DFT results

* Ti5Ta3Al2B4C4 (P63/mmc): r2SCAN meta-GGA states at Fermi level 0.21 per eV per atom
* orthorhombic Hf2AlGe (Amm2): DFT (PBEsol) bulk modulus 134 GPa